S at the Σ9 (114)[1-10] symmetric tilt grain boundary in bcc W, interstitial, 1.17 solute atoms per nm² | r²SCAN + Landauer transport (remark: this method missed its lab check on pure metals' clean boundaries; may not be converged) | ΔRA relative to the clean boundary 0.11 fΩ m² | RA product 1.44 fΩ m² | average electron reflection coefficient 55.6 % | Landauer conductance per unit area 0.3864 ×10¹⁵ S/m²
B solute at the Σ19(331)[1-10] STGB in fcc Cu, interstitial, 3.59 solute atoms/nm² | r²SCAN + Landauer transport (remark: this method missed its lab check on pure metals' clean boundaries; may not be converged) | ΔRA relative to the clean boundary 0.042 fΩ m² | RA product 0.296 fΩ m² | average electron reflection coefficient 25.5 % | Landauer conductance per unit area 0.8615 ×10¹⁵ S/m²
Ti at the Σ9 (114)[1-10] symmetric tilt boundary in face-centred cubic Ir, substituted for Ir, areal solute concentration 3.19 atoms/nm² | PBEsol + SOC + Landauer transport (remark: the same calculation in r2SCAN missed its lab check on pure metals' clean boundaries; a lower structure may exist; may not be converged) | ΔRA relative to the clean boundary 0.194 fΩ m² | RA product 0.778 fΩ m² | average electron reflection coefficient 60.3 % | Landauer conductance per unit area 0.7744 ×10¹⁵ S/m²